{"compound": "magnesium titanium oxide (MgTiO3)", "system": "slab cut parallel to the (0001) plane, around 9 angstroms thick, outermost titanium swapped out for germanium", "method": "LAK", "CBM depth below vacuum [eV]": 3.7}
{"compound": "ordered Sn0.5Ge0.25Si0.25", "space_group": "R3m, No. 160", "system": "neutral Si antisite on the Sn site (Si_Sn) (next to 1 Si and 3 Sn), periodic cell with 28 atoms", "method": "r2SCAN meta-GGA", "N(E) within ~0.4 eV of EF [states/eV per atom]": 0.160}
{"compound": "monoclinic TaTe2", "space_group": "C2/m, No. 12", "system": "neutral interstitial O (O_i), periodic cell with 27 atoms", "method": "DFT (PBE)", "N(E) within ~0.4 eV of EF [states/eV per atom]": 0.379}
{"compound": "Sb2Te3", "space_group": "Pnma", "system": "sheet, 2 layers", "method": "MS2", "CBM depth below vacuum [eV]": 4.1}